First-principles data

When BeNa2I3Br in Cm is calculated with r2SCAN (remark: doubtful), the hole mass (harmonic mean over directions) is 1.866 m_e.

When Cs3F2Br in P-3m1 is calculated with PBEsol, the hole mass (harmonic mean over directions) is 2.379 m_e, the shear modulus (Hill average) is 8.40 GPa, the Young's modulus (Hill average) is 22.06 GPa, the elastic constant C11 is 28.23 GPa and the elastic constant C12 is 13.85 GPa.

We ran PBEsol+SOC on Mg5VO6 in C2/m and found that its hole mass (harmonic mean over directions) is 4.867 m_e, its largest spin moment on one atom is 2.542 μB and its largest orbital moment on one atom, in size is 0.031 μB.

We ran PBEsol on KPbF3 in Pmmn (remark: doubtful) and found that its hole mass (harmonic mean over directions) is 1.608 m_e.

We ran r2SCAN on YZn3N3 in P63/mmc and found that its hole mass (harmonic mean over directions) is 0.379 m_e.

We ran r2SCAN on MgCd3Te3S in Cm and found that its hole mass (harmonic mean over directions) is 0.321 m_e, its highest zone-centre vibration of the computed cell is 319.8 cm⁻¹ and its energy of mixing from MgCd3Te4 and MgCd3S4 in the I-42m structure is 18.35 meV/atom.

When Ba2SrSb2 in P-3m1 is calculated with LDA (remark: doubtful: the gap is so narrow that the bands may be inverted), the hole mass (harmonic mean over directions) is 0.225 m_e.

When LiTaO2 in P63/mmc is calculated with TASK, the hole mass (harmonic mean over directions) is 0.660 m_e.

We ran EV93 on SnBrI3 in P21 (remark: doubtful) and found that its hole mass (harmonic mean over directions) is 1.488 m_e.

We ran r2SCAN on HgCd5S4Te2 in R3 and found that its hole mass (harmonic mean over directions) is 0.271 m_e.

We ran r2SCAN on Pb2Zn3S2Se3 in R3m and found that its hole mass (harmonic mean over directions) is 0.573 m_e.

When LiMgTlO3 in Imm2 is calculated with PBEsol (remark: doubtful), the hole mass (harmonic mean over directions) is 1.755 m_e.

We ran MS0 on KLiBe2P2 in P-3m1 and found that its hole mass (harmonic mean over directions) is 0.476 m_e.

We ran rVV10 on LuGaTe3 in Cmc21 (remark: doubtful: the gap is so narrow that the bands may be inverted) and found that its hole mass (harmonic mean over directions) is 0.281 m_e.

We ran rVV10 on Y3H3I2ClBr3 in Cm and found that its hole mass (harmonic mean over directions) is 1.890 m_e, its shear modulus (Hill average) is 16.32 GPa, its Young's modulus (Hill average) is 41.16 GPa and its Poisson's ratio (Hill average) is 0.261.

When Mn3ZnS2Te2 in Pm is calculated with r2SCAN+rVV10, the hole mass (harmonic mean over directions) is 0.860 m_e and the largest spin moment on one atom is 4.430 μB.

We ran WC on Cu2ZnSiSSe3 in Cm and found that its hole mass (harmonic mean over directions) is 0.257 m_e.

We ran r2SCAN+D4 on CaThI4Br2 in C2 (remark: doubtful) and found that its hole mass (harmonic mean over directions) is 1.375 m_e.

When RbK2I3 in P-3m1 is calculated with vdW-DF2, the hole mass (harmonic mean over directions) is 1.069 m_e, the shear modulus (Hill average) is 6.24 GPa, the Young's modulus (Hill average) is 16.02 GPa, the elastic constant C11 is 20.22 GPa and the elastic constant C12 is 6.64 GPa.

We ran PBEsol on GaAl4As5 in I-4m2 and found that its hole mass (harmonic mean over directions) is 0.203 m_e, its shear modulus (Hill average) is 40.14 GPa, its Young's modulus (Hill average) is 101.5 GPa, its Poisson's ratio (Hill average) is 0.264 and its Vickers hardness (empirical estimate) is 6.061 GPa.

When Be2SnGeAs4 in I-4 is calculated with WC, the hole mass (harmonic mean over directions) is 0.158 m_e.

We ran PBEsol on Mg3CdHgSeTe4 in Cm and found that its hole mass (harmonic mean over directions) is 0.275 m_e, its highest zone-centre vibration of the computed cell is 278.8 cm⁻¹ and its energy of mixing from Cd4HgSeTe4 and Mg4HgSeTe4 in the Imm2 structure is -2.884 meV/atom.

When Ba2AuP in Fm-3m is calculated with PBEsol+D3, the hole mass (harmonic mean over directions) is 0.247 m_e, the shear modulus (Hill average) is 26.16 GPa, the Young's modulus (Hill average) is 65.84 GPa, the elastic constant C11 is 87.09 GPa and the elastic constant C12 is 24.55 GPa.

We ran LDA (VWN) on cubic perovskite CsHgF3 (remark: doubtful) and found that its hole mass (harmonic mean over directions) is 0.794 m_e.

We ran vdW-DF3-opt2 on Mg2Be4S3Se3 in P3m1 and found that its hole mass (harmonic mean over directions) is 0.547 m_e.

When BaSr4N2Se2 in C2/m is calculated with PBEsol, the hole mass (harmonic mean over directions) is 1.277 m_e, the shear modulus (Hill average) is 20.70 GPa, the Young's modulus (Hill average) is 54.04 GPa, the Poisson's ratio (Hill average) is 0.305 and the longitudinal speed of sound in a polycrystal is 3.964 km/s.

When Rb3LuBr5Cl in P1 is calculated with PBEsol (remark: doubtful), the hole mass (harmonic mean over directions) is 2.360 m_e.

We ran r2SCAN on CsAlTe2 in C2/c and found that its hole mass (harmonic mean over directions) is 0.980 m_e.

When NaAlS2 in I-4m2 is calculated with PBEsol, the hole mass (harmonic mean over directions) is 0.948 m_e, the elastic constant C11 is 126.8 GPa, the elastic constant C12 is 1.99 GPa, the elastic constant C13 is 18.28 GPa and the elastic constant C33 is 90.37 GPa.

When SrGe4O9 in C2 is calculated with r2SCAN (remark: doubtful), the hole mass (harmonic mean over directions) is 3.442 m_e.

When CaGe2Te3 in Immm is calculated with r2SCAN, the hole mass (harmonic mean over directions) is 0.107 m_e.

We ran r2SCAN on Zn2TiGeO6 in R3 and found that its hole mass (harmonic mean over directions) is 2.702 m_e, its highest zone-centre vibration of the computed cell is 768.4 cm⁻¹ and its energy of mixing from ZnTiO3 and ZnGeO3 in the R3c structure is -5.135 meV/atom.